{"compound": "Sn₄S₆TeSe", "space_group": "P3m1", "method": "MACE-MPA-0+D3(BJ) (machine-learned potential)", "volume [Å^3/atom]": 24}
{"compound": "HfTi₂Ga", "space_group": "P4/mmm", "method": "HSE06", "volume [Å^3/atom]": 17}
{"compound": "CuAl2-type CuIn₂", "method": "HSE06", "remark": "without LO-TO splitting", "ω_max(Γ) [cm⁻¹]": 168}
{"compound": "Sc₂CoPd", "space_group": "P4/mmm", "method": "PBEsol", "bulk modulus B_0 [GPa]": 123}
{"compound": "Cs4TlI5", "space_group": "I4", "method": "PBEsol", "remark": "doubtful", "electron effective mass m* [m_e]": 0.61}
{"compound": "bcc SF₆", "system": "at p = 4 GPa", "method": "HSE06+D3", "minimum optical phonon frequency ω_min at the Γ point (imaginary modes negative) [cm⁻¹]": -73.85}
{"compound": "Zr₂RhZn", "space_group": "Fm3̄m", "method": "PET-OMAD-S (machine-learned potential)", "formation energy from the elements [eV per atom]": -0.5}
{"compound": "Lu2N", "space_group": "P-3m1", "method": "HSE06", "density of states within about 0.2 eV of the Fermi energy [states/eV per atom]": 0.707, "Fermi velocity averaged over the Fermi surface [10⁵ m/s]": 3.289}
{"compound": "SrAlSiP₃", "space_group": "P2₁", "method": "PBEsol", "bulk modulus B_0 [GPa]": 66}
{"compound": "Nb₂TaMo₃", "space_group": "Cmm2", "method": "optB88-vdW", "density of states within about 0.2 eV of the Fermi energy [states/eV per atom]": 0.718}
{"compound": "Ca₂MnO₃", "space_group": "Immm", "method": "DSH", "theoretical energy gap [eV]": 5.6}
{"compound": "Rb₂PtF₄Cl₂", "space_group": "I4/mmm", "method": "HSE06", "theoretical energy gap [eV]": 3.5}